DFT results

compound & space group & system & functional & remark & total spin-up minus spin-down population of the O atoms [electrons] & total spin-up minus spin-down population of the Si atoms [electrons] & total spin-up minus spin-down population of the Zr atoms [electrons] \\
\hline
alpha-quartz SiO$_2$ & #154 & Zr incorporated on the Si sublattice, charge state -1, total spin 1/2, approximate point group C2 & r2SCAN on HSE06 geometries & a lower, rearranged state exists & 0.36 & 0.03 & 0.61 \\